Computed values

Task: estimate the PBEsol+DMFT result for rhombohedral LiNi$_{2}$IO$_{6}$ in R3.
Answer: largest lasting moment of a d shell in the paramagnet 1.839 μB and largest instantaneous moment of a d shell 1.894 μB

Task: estimate the PBEsol+DMFT result for a neutral Mn vacancy in Hf3MnN in Cmcm (30-atom cell).
Answer: largest lasting moment of a d shell in the paramagnet 0.673 μB and largest instantaneous moment of a d shell 2.103 μB